Crystal  Symmetry  Theory  Energy relative to the I4/m structure [meV/atom]
Ba₂TlNbO₆  R3̄  PBEsol  0.26